According to rev-vdW-DF2, an ordered monolayer of the phosphonic acid C11H25O4P (R-PO(OH)2 → RPO3H* + ½ H2, R = 11-hydroxyundecyl) on bare Rh(111) surface (packing density 4.02 molecules/nm², 1 per supercell) (remark: this kind of calculation missed its lab check; such tilts were far too large) has a chain tilt with respect to the substrate normal of 47 °.

At the rev-vdW-DF2 level, Pt(CH3)3Cp adsorbed on Si-terminated PtSi(011) (axes b < a < c) precovered with 5.7 Cl per nm² (1.58 nm² cell) shows a Bader charge on the adsorbate (net) of 0.10 e, a ΔWF on adsorption of -0.30 eV and an ω_max of the adsorbate (harmonic) of 3161 cm^-1.

At the HSE06 hybrid DFT level, As on the Al site in ordered In₀.₅Al₀.₅P (P4̄m2) (using elemental reference phases for the atomic chemical potentials) (remark: not checked against measurements) shows a formation energy with the Fermi level at midgap of 3.21 eV, a defect charge state q (EF at midgap) of 0.00 e, a formation energy at the VBM for charge state +2 of 1.43 eV, a formation energy at the VBM for charge state +1 of 2.15 eV, a formation energy at the VBM for charge state 0 of 3.21 eV and a formation energy at the VBM for charge state -1 of 5.29 eV.

According to r2SCAN+rVV10, the etch step *RuO + *F → RuOF(g) (the Ru is an adatom, and takes F from the terrace) on Ru(101̄0) + 4.4 F nm⁻² (terrace) (0.92 nm² supercell) (remark: not checked against measurements; r2SCAN+rVV10's magnetism here may be an artefact) has an energy change of the surface reaction up to the adsorbed products, without desorption of -0.03 eV and a ΔE_rxn with the product adsorbed in its lowest-energy form found of -0.58 eV.

At the r2SCAN on r2SCAN+rVV10 geometries level, a Si atom (bonded to N and H, and to 3 W of the surface) of intact adsorbed SiH3(NiPr2) on clean W(110) surface (0.88 nm⁻² coverage) (remark: partly dissociated, with a bond stretched by over 18%; at best metastable, as a reacted form is lower) shows a Bader atomic charge q(Si) in the electronic ground state of 1.71 e, a Q_Bader of Si (final state, incl. core-hole charge) of 0.82 e and a Bader electron gain ΔN of the adsorbate in response to core ionization (overestimates the transferred charge) of 1.45.

At the r2SCAN+rVV10 level, the reaction TiCl4 → TiCl3* + Cl* (dissociative adsorption) on bare InP(110) surface (1.47 nm² supercell) (remark: this method missed its lab check on barriers) shows an Ea from the adsorbed state of 0.19 eV, a ΔE‡ measured from the infinitely separated reactants of -1.05 eV, a reverse reaction barrier of 0.24 eV and a max(Ej − Ei) over all states i and later states j of the reaction path of 0.19 eV.

According to r2SCAN with HSE06 band edges, Cl in an interstitial position in ordered Ga₀.₈₇₅Al₀.₁₂₅As (F4̄3m) (ordered structure, atoms exchanged with the bulk elements) (remark: a lower state may be missing; not checked against measurements) has a formation energy with the Fermi level at midgap of 1.73 eV and a defect charge state q (EF at midgap) of 1 e.

At the RPBE-D3//r2SCAN+rVV10 level, MoF₆ on Si₀.₅Ge₀.₅(100) whose Si–Ge dimers carry OH on Si and H on Ge, alternating sides along the row (non-dissociative adsorption, θ = 0.82 nm⁻²) (remark: not checked against measurements; the gap nearly closes, so it's sensitive to the cell and method; one random arrangement of the alloy; at best metastable, as a reacted form is lower in r2SCAN+rVV10) shows an electronic adsorption energy ΔE_ads, exothermic negative of -0.88 eV.

According to optB86b-vdW on r2SCAN geometries, Cd on the Rh site in RhSi (rhodium silicide) (Pnma) (remark: not checked against measurements) has a heat of solution of cadmium (references: bulk Cd and bulk Rh) of 2.67 eV.

According to r2SCAN meta-GGA, an O atom (bonded to 3 Ga; 2.19 Å from the defect) at an O vacancy (charge +2; the missing O was bonded to 2 Ga and 1 Zn; nearest metals Zn at 2.2 Å, Ga at 2.4 Å, Ga at 2.9 Å, Zn at 3.3 Å and Ga at 3.3 Å) in amorphous Ga-Zn-O with Ga:Zn = 5:1 (remark: such values missed their lab check; a learned potential made the glass; includes a lasting rearrangement of the glass) has a C_Q(¹⁷O) of 4.10 MHz and a quadrupolar asymmetry parameter ηQ of 0.82.

According to HISS, Mn on the Y site in cubic yttria (Ia3̄) (on Y bonded to 6 O at 2.28 Å on average, magnetization 3 μB per cell at charge +1 and 4 μB per cell at charge 0) (remark: from an extrapolated curve; such barriers missed their lab check, and real ones can be far lower) has a classical electron trapping barrier from configuration-coordinate potential energy curves, defect charge +1 before capture of 1.12 eV.

At the ωB97M-V/SMD//B3LYP-D4 level, Si–O bond scission by H₂PO₄⁻(aq) in the As-doped oxide cluster model Si(OH)₃-OAs(OH)₂ (microsolvated by 3 extra waters, 1 mol/L etchant, associative route) (remark: this method missed its lab check) shows a relative Gibbs energy of the pre-reactive complex (25 °C, separated reactants as zero) of 5.0 kJ/mol, a ΔG‡(TS1) vs. separated reactants (Si–O formation, 25 °C) of 41.8 kJ/mol, a Gibbs energy of the addition intermediate at 25 °C measured from the isolated reactants of 33.4 kJ/mol, a Gibbs energy of the Si–O cleavage/H-transfer transition state TS2 at 25 °C relative to the reactants at infinite separation of 56.7 kJ/mol and a Gibbs free energy change from the separated reactants to the product complex at 25 °C of 1.2 kJ/mol.

According to r2SCAN+rVV10 on rescaled rev-vdW-DF2 geometries, inward diffusion of C at the Si/Ti-terminated TiSi(210) surface (axes b < c < a, 1.0 C atoms/nm², from its most stable site on the surface to that up to 2.15 Å deep) (remark: not checked against measurements) has an overall activation barrier Ea (not ZPE-corrected) of 0.56 eV.

According to PBEsol ΔSCF on r2SCAN geometries, a Ti atom (bonded to 4 N at 2.05 to 2.11 Å and 1 O at 2.23 Å; bonded to the added N; in the electrode's outer plane) at interstitial N (1.4 Å outside the electrode's outer plane) in a stack of HfO₂ (monoclinic, (001) orientation) between TiN(111) electrode layers (remark: atoms' shifts narrowly missed their lab check; one small model of the interface) has a Ti 2p3/2 core-electron binding energy (CEBE) from the Fermi level, with one-line calibration to experiment of 455.12 eV, a Ti 2p core-level shift relative to the mean binding energy inside the defect-free electrode of -0.52 eV, an initial-state (IS) core-level shift ΔEIS of Ti 2p, with the mean binding energy inside the electrode of the defect-free system taken as zero of -0.45 eV and a Ti 2p final-state shift vs. the mean peak position in the electrode interior in the absence of the defect of -0.07 eV.

At the HSE06 ΔSCF on r2SCAN+rVV10 geometries level, a surface O atom (bonded to Si, and to Ni of the adsorbate; level with the adsorbate-free surface's top heavy atom) beside the adsorbed product of the step O-H* + NiCp2 → O-Ni(C5H5)* + CpH on silanol-terminated SiO₂ (α-cristobalite, (101) face) with 4.9 single ≡Si–OH sites per nm² (0.61 nm⁻² coverage) (remark: its lab check passed, but had no case like this; the product may have lower forms) shows an EB(O 1s) (adsorbate-free surface E_vac = 0, calibrated to one experimental line) of 536.70 eV and an O 1s binding energy shift relative to the substrate peak of -1.25 eV.

At the ωB97M-V//r2SCAN+rVV10 level, the reaction Mg(C5H5)2(g) + NH2* → NH(MgC5H5)* + C5H6(g) (exchange with a surface group; the two bonds swap partners) at a surface Al atom on otherwise clean (101̄0)-oriented AlN surface (H on an adjacent N, 1.23 nm² surface cell) (remark: not checked against measurements) shows an energy of reaction between isolated reactants and isolated products of 0.67 eV, an energy of reaction from isolated reactants to adsorbed products, before any product desorbs of -0.68 eV and an energy cost of desorbing the gaseous product from the surface of 1.35 eV.

At the r2SCAN+rVV10 level, B1-phase ZnO with Li occupying 25% and Y occupying 25% of cation sites (zero stress, one Zn₂₄Li₁₂Y₁₂O₄₈ special quasirandom structure (SQS)) shows an average QTAIM atomic charge of Zn of 1.29 e, an average QTAIM atomic charge of Y of 2.16 e, an average QTAIM atomic charge of Li of 0.90 e and an average QTAIM atomic charge of O of -1.41 e.

According to harmonic transition-state theory on rev-vdW-DF2, the reaction SiN(CH3)2* + H* → HN(CH3)2* + Si* on Ni/Si-terminated NiSi(010) (axes b < a < c) (remark: this method missed its lab check on barriers; the saddle is only one stage's, and another may be higher; DFT didn't follow the whole path) has a common logarithm of the rate constant of the forward reaction in s⁻¹ per site, at 200 °C and unit coverages of -3.2, a common logarithm of the rate constant of the forward reaction in s⁻¹ per site, at 300 °C and unit coverages of -0.3, a common logarithm of the rate constant of the forward reaction in s⁻¹ per site, at 400 °C and unit coverages of 1.8 and a 300 °C reverse rate constant per site at unit coverages, log10(k/s⁻¹) of 2.8.

At the r2SCAN meta-GGA level, an In atom (bonded to 5 O; 3.84 Å from the defect) at an O vacancy (charge +2; the missing O was bonded to 1 In and 2 Ga; nearest metals Ga at 1.8 Å, Ga at 2.3 Å, In at 2.5 Å, In at 3.1 Å and In at 3.4 Å) in amorphous In-Ga-O with In:Ga = 1:1 (remark: such values missed their lab check, which had only other elements; a learned potential made the glass) shows a quadrupole coupling constant C_Q of ¹¹⁵In of 413 MHz and a quadrupolar asymmetry parameter ηQ of 0.12.

According to LAK with a full core hole on r2SCAN geometries, an O atom (neighbours Ga at 2.09 Å (which has 5 O), In at 2.12 Å (5 O), In at 2.13 Å (6 O), In at 2.24 Å (6 O)) in a-InGaZnO (In:Ga:Zn = 3:2:1) (defect-free, melt-quenched sample 4, broadened by 1 eV, energy scale aligned to the experimental peak of ZnO) (remark: such values missed their lab check; a learned potential made the glass) has an O K-edge absorption threshold (taken at a cross-section of 0.25 Mb) of 531.78 eV, a centre of gravity of the oxygen K-edge X-ray absorption spectrum over 528–548 eV of 538.44 eV, a photon energy of the 1st of 2 absorption maxima at the oxygen K edge of 533.5 eV and an O K-edge XAS peak position (peak 2 of 2) of 539.5 eV.

According to HSE06 hybrid DFT, Hf on In's site next to interstitial F in bixbyite In2O3 (Ia-3) (charge +1, spin 1/2, on the In site with 6 O at a mean 2.19 Å, about C1 symmetry, nucleus: F with 1 Hf at 2.07 Å, 1 In at 2.17 Å and 1 O at 2.23 Å, part of the defect, 2.23 Å from the atom with the most spin) (remark: a lower, rearranged state exists; in a test radical the isotropic part was over 25% off the all-electron value) has an isotropic ¹⁹F hyperfine coupling constant of 152 MHz and a ¹⁹F dipolar hyperfine coupling T (A∥ = A_iso + 2T) of 144 MHz.

At the r2SCAN meta-GGA level, an O vacancy near the o-HfO₂(100)/a-SiO₂ interface (a-SiO₂ side, 4.6 Å from interface 2, site with 2 Si nearest neighbors) (remark: one site in one model; a metastable level in HSE06; not converged with the cell's size; the same calculation in HSE06 missed its lab check) shows a thermodynamic transition level (+2/+1) with respect to the valence band maximum of orthorhombic HfO₂ of 2.71 eV.

According to r2SCAN + T-matrix and Boltzmann transport, Re on the C site in 3C-silicon carbide (defect charge +1, 2S = 2, Re in a relaxed off-centre position, phonon-carrier scattering not included) (remark: this method missed its lab check on dopants that give free carriers; the defect's scattering is probably a little low; leaves out scattering by the defect's spin or reorientation) has a phononic thermal conductivity at room temperature with 1 × 10¹⁷ defects per cubic centimeter of 498 W m⁻¹ K⁻¹, a phonon heat conductivity for 1 × 10¹⁸ defects per cubic centimetre at room temperature of 462 W m⁻¹ K⁻¹, a phonon thermal conductivity at room temperature and a defect density of 1 × 10¹⁹ cm⁻³ of 335 W m⁻¹ K⁻¹ and a κL at room temperature with 1 × 10²⁰ defects/cm³ of 135 W m⁻¹ K⁻¹.

According to HSE06 hybrid DFT, Hg on the Ti site in rutile (titanium dioxide) (net spin moment: 0 μB for charge 0, 1 μB for charge -1, metastable defect configuration for charge -1) (remark: one charge is never the lowest (negative U); depends on the cell's size) has a total mass-weighted distortion ΔQ (0/-1) of 1.77 amu^½ Å and a max. atomic displacement, 0/-1 of 0.10 Å.